Computed values

| formula | functional | work of separation (WoS) [J m⁻²] | d_min (film–substrate) [Å] | interface dipole [eV] |
|---|---|---|---|---|
| film of rhombohedral MgAl2Se4(0001) on hexagonal ZnO(0001)A | r2SCAN+rVV10 | 0.819 | 1.81 | -0.415 |